Calculated properties

compound & symmetry & case & functional & remark & result \\
\hline
SiO₂(101) (α-cristobalite, 4.9 single silanols/nm²) & - & band of the O-H stretch of OH bonded to Si (one mode per cell) at the reacting site before the step O-SiMe3* + MoO2Cl2 → O-MoO2Cl* + SiMe3Cl (earlier: SiMe3(NMe2) binds at O-H and loses NMe2 as HNMe2), slab model with a cell area of 1.6 nm² & PBEsol & not checked against measurements; rough, from few k-points & infrared intensity (per cell, summed over both in-plane directions) 250 km/mol \\
third intermediate in the aqueous cleavage of the Si-O bond of Si(NH2)2(OH)-OSiH3 (a cluster model of silicon oxynitride) by H2F3⁻ & - & 3 further explicit waters, etchant at 1 mol/L, associative path; at this point: adduct & B3LYP-D4/C-PCM & - & Si-O distance (bond to the leaving group) 1.721 Å \\
the reaction CH3OH* → CH2OH* + H* on Ru(10-15) precovered with 1.2 chd per nm² & - & 1.69 nm² cell, chd: 1,3-cyclohexadiene & harmonic transition-state theory on RPBE//rev-vdW-DF2 & any barrier to entering the layer is left out & log10 of the reaction probability per collision from the gas (300 °C, if the layer doesn't block it) -10.0 \\
interfacial Au in the Cu(111)/SiO₂(0001) coincidence interface (crystalline SiO₂, α-quartz structure, O-terminated) & - & 0.66 nm² of interface per solute atom, surface cell ratio 4:1, relative rotation 0°, residual SiO₂ strain 2.8% / 2.8% & RPBE & the same calculation in r2SCAN missed its lab check; an idealized interface, with no sites tried inside the SiO2; the conductor would break within itself first; the bare oxygen-rich face may have a lower form & Rice-Wang change in the work of separation per solute atom (negative if embrittling) (solute on the Cu fracture surface) -0.43 eV \\
bare, unpassivated (101) surface of the anatase polymorph of TiO₂ & - & C atom (bonded to H and 2 C) of intact adsorbed acetylacetone (enol), coverage 0.86 × 10¹⁴ cm⁻² & r²SCAN ΔSCF on r²SCAN+rVV10 geometries & not checked against measurements & core-level C 1s binding-energy shift (relative to C bonded to H and 2 C in gaseous Hacac) 0.30 eV; initial-state part of the C 1s shift (relative to C bonded to H and 2 C in gaseous Hacac) 1.45 eV; final-state (screening) part of the C 1s shift (relative to C bonded to H and 2 C in gaseous Hacac) -1.15 eV \\
scandium and phosphorus co-doped tetragonal-phase Hf₀.₅Zr₀.₅O₂ (P42/nmc), at 9.38% and 9.38% of cation sites, respectively & - & zero stress, one Hf₁₃Zr₁₃Sc₃P₃O₆₄ special quasirandom structure (SQS) & LDA & not checked against measurements; the tetragonal cell is distorted, and is tetragonal only on average & shortest edge of the pseudocubic cell 4.984 Å; middle edge of the pseudocubic cell 5.059 Å; longest edge of the pseudocubic cell 5.104 Å \\
o-hafnia & Pca2₁, No. 29 & Al_Hf-Hᵢ, charge -1, spin 1/2, about C1 symmetry, nucleus: Hf with 7 O at 2.04 to 2.26 Å, 3.22 Å from the atom with the most spin & PBEsol on HSE06 geometries & hardly checked against measurements for such a metal; this charge is never the stable one; the electron may be partly the host's own; the orbital term is left out, and may be large; the isotropic part lacks core polarization & isotropic ¹⁷⁷Hf hyperfine coupling a 7.82 MHz; axial ¹⁷⁷Hf hyperfine coupling b (A∥ = a + 2b) 8.03 MHz \\
orthorhombic zirconium disilicide (ZrSi₂) & Cmcm, No. 63 & Clᵢ defect, lowest-energy site, Cl referenced to HCl with H₂ as by-product & r²SCAN+rVV10 on rescaled r²SCAN geometries & not checked against measurements & solution energy (without zero-point energy) 4.67 eV; solution energy (with zero-point energy from r2SCAN) 4.67 eV \\
third transition state in the aqueous cleavage of the Si-Si bond of Si(SiH3)3-SiH3 (a cluster model of silicon) by OH⁻ with N(CH3)4⁺ & - & 3 further explicit waters, etchant at 1 mol/L, its parts already together, associative path; at this point: H transfer & B3LYP-D4/C-PCM & - & Si-Si distance (bond to the leaving group) 4.067 Å; magnitude of the imaginary frequency 772 cm-1 \\
amorphous Si3N4 with 4.3 F and 4.3 NH per nm² & - & etch step (*N)SiF3 + CH3F(g) → *N(CH3) + SiF4(g) (CH3F breaking the last Si-N back bond; once the site has reacted with 2 HF), at the Si that starts bonded to F at 1.57, F at 1.58, F at 1.58 and N at 1.67 Å, whose 1.67 Å bond breaks, 1.16 nm² cell & r²SCAN+rVV10 & its edge-sharing tetrahedra may be unusually reactive; one patch of a glass that a learned potential made; one site of one small amorphous model; the surface is metastable, as it has a lower form & length of the new N-C bond in the product 1.46 Å \\
NbC & Fm-3m & Ni migration by the vacancy mechanism, on Nb's site, paired with a vacancy of Nb, rich limits set by the pure elements or spontaneous vacancies, ignoring other compounds & optB86b-vdW on r²SCAN geometries & the same calculation in r2SCAN missed its lab check; a lower path may be missing; diffusion in real samples may be far faster & activation energy of diffusion with equilibrium vacancies (Nb-rich) 7.26 eV; activation energy of diffusion with equilibrium vacancies (C-rich) 7.13 eV \\
gas-phase reaction CoCp(CO)2 + Si(OCH3)(OSiH3)3 → Co(CH3O)(CO)2 + Si(OSiH3)3(cyclo[CHCHCHCHCH]) & - & second reactant: a molecular model of a methoxy group; surface modeled: silica & ωB97M-V//ωB97X-D3(BJ) & not checked against measurements; a lower saddle may exist & transition-state enthalpy at 298 K (relative to the separated reactants, triplet path, step 2 of 2) 138.5 kJ/mol \\